amorphous In-Ga-O with In:Ga = 1:5, Ga atom (bonded to 4 O; to 5 O without the defect; 2.15 Å from the defect) at an O vacancy holding one H (charge +1; as H on metal; the missing O was bonded to 3 Ga; nearest metals Ga at 1.8 Å, Ga at 2.0 Å, Ga at 2.1 Å, Ga at 3.1 Å and Ga at 3.6 Å) / LAK on r²SCAN geometries (remark: such values missed their lab check; a learned potential made the glass) / ⁷¹Ga quadrupole coupling C_Q (eQV_zz/h) -20.4 MHz
amorphous Ga-Zn-O with Ga:Zn = 5:1, Ga atom (bonded to 4 O; 3.05 Å from the defect) at an O vacancy with two H 2.7 and 4.2 Å away (charge +2; as one H on metal and a hydroxyl; the missing O was bonded to 3 Ga; the metals nearest to the vacant site are Ga at 2.0 Å, Ga at 2.1 Å, Ga at 2.4 Å, Ga at 2.8 Å and Ga at 3.4 Å) / LAK on r²SCAN geometries (remark: such values missed their lab check; a learned potential made the glass; the sign means little, as η is near 1) / ⁷¹Ga quadrupole coupling C_Q (eQV_zz/h) -22.3 MHz
amorphous In-Ga-Zn-O (In:Ga:Zn = 1:4:1), Ga atom (bonded to 4 O; to 5 O without the defect; 2.58 Å from the defect) at an O vacancy (charge 0; the missing O was bonded to 3 Ga; nearest metals Ga at 1.5 Å, Ga at 1.6 Å, Ga at 2.6 Å, Ga at 3.5 Å and Zn at 3.5 Å) / LAK on r²SCAN geometries (remark: such values missed their lab check; a learned potential made the glass) / ⁷¹Ga quadrupole coupling C_Q (eQV_zz/h) 39.3 MHz
amorphous In-Ga-O with In:Ga = 1:2, Ga atom (bonded to 4 O; to 5 O without the defect; 2.33 Å from the defect) at an O vacancy with two H 3.5 and 4.1 Å away (charge 0; as two H on metals; the missing O was bonded to 1 In and 2 Ga; the metals nearest to the vacant site are Ga at 2.0 Å, In at 2.0 Å, Ga at 2.3 Å, In at 3.0 Å and In at 3.5 Å) / r2SCAN (remark: such values missed their lab check; a learned potential made the glass) / ⁷¹Ga quadrupole coupling C_Q (eQV_zz/h) 27.3 MHz / asymmetry parameter η of the electric field gradient tensor 0.34